Simulation summary

formula; case; functional; remark; result
O_i defect in amorphous In-Ga-Zn oxide, cation ratio In:Ga:Zn = 1:1:4; site hosting a peroxo group at defect charge 0, one O having Zn and In neighbors at 2.00 and 2.20 Å respectively, its partner two Zn at 1.97 and 1.99 Å; HISS; "a learned potential made the glass; not checked against measurements, and a related check on crystals missed; one site in one model; includes a lasting rearrangement of the glass"; "(2-/0) transition level below the conduction band 1.36 eV; (2-/0) transition level above the valence band 1.94 eV"
Co_Mo substitution at the coincidence-site-lattice interface between tetragonal MoSi2(110) and β-Si3N4(0001); substituting for Mo 1.1 Å from the interface plane, one solute atom per 0.53 nm², matched at 3:1 surface cells, rotated by 29.9°, Si3N4 strained by 3.1% and 2.8%; r²SCAN; "not checked against measurements; an idealized interface, with no sites tried inside the Si3N4"; segregation energy relative to a substitutional site in bulk MoSi2 (negative = favorable segregation) -2.61 eV